First-principles data

Task: estimate the r²SCAN+rVV10 result for a free-standing (101) film of 8 cation layers cut from polar orthorhombic (Pca21) HfO2 (polar axis c, bare) (remark: not checked against measurements; it may have no barrier to the lower form; only metastable).
Answer: average bond length d_avg in cation layer 7 counted from the face on the positive side of the polarization 2.101 angstrom and average bond length d_avg in cation layer 8 counted from the face on the positive side of the polarization 2.063 angstrom

Task: estimate the PBE0-D3(BJ)/SMD//B3LYP-D4 result for the aqueous cleavage of the In-N bond of In(OH)2(H2O)-NHIn(OH)2(H2O) (a cluster model of InN) by H2O2 (keeping its O-O bond) (3 further explicit waters, etchant at 1 mol/L, a path on which the metal first binds the new group) (remark: this method missed its lab check; includes the metal's uptake of water; the metal may hold too few waters; forms with a further bridge, which can be much lower, were left out).
Answer: free energy of the pre-reaction complex with respect to the isolated reactants at 25 °C -28.7 kJ/mol, activation free energy ΔG‡ from the isolated reactants to TS1 at 25 °C (H transfer with formation of the In-O bond) -0.2 kJ/mol, relative free energy of the pre-cleavage intermediate carrying a new non-aqua ligand on the metal (25 °C, sum of isolated reactants set to zero) -26.6 kJ/mol, Gibbs free energy change ΔG on going from the separated reactants to the second TS (In–N scission) at 25 °C 36.0 kJ/mol and Gibbs energy ΔG of the post-reactive complex relative to the reactants at infinite separation (25 °C) -21.7 kJ/mol

Task: estimate the r2SCAN result for a Ga atom (neighbours O at 1.77, 1.87, 1.90 and 1.97 Å; nearest metal Ga at 2.65 Å; 4.18 Å from the defect) at an O vacancy (charge +1; the missing O was bonded to 2 In and 2 Ga; nearest metals Ga at 1.8 Å, In at 2.1 Å, In at 2.2 Å, Ga at 2.5 Å and Ga at 3.8 Å) in amorphous In-Ga-O with In:Ga = 1:2 (remark: not checked against measurements; a learned potential made the glass; this method's Ga and In couplings were 30 to 70% too small in two measured radicals; the isotropic part lacks core polarization; this form is never the stable one in HSE06).
Answer: Ga-69 isotropic HFCC 49.4 MHz, ⁶⁹Ga principal HFCC (smallest in magnitude) 47.2 MHz, principal ⁶⁹Ga HFCC (middle in magnitude) 47.3 MHz and ⁶⁹Ga hyperfine principal value (largest in magnitude) 53.9 MHz

Q: What does PBE0-D3(BJ)//ωB97X-D3(BJ) give for the gas-phase dissociative electron attachment e⁻ + AlCl2(OH) → AlCl2⁻ + OH (remark: not checked against measurements)?
A: The thermochemical threshold at 0 K is 2.95 eV.